hexagonal Ba1 Se3 Ta1 [P6_3/mmc, hexagonal], substitutional K on the Ba site, 1 in 6; BEEF-vdW (remark: doubtful: it includes the strain energy of another functional's geometry); substitutional energy: 1.41 eV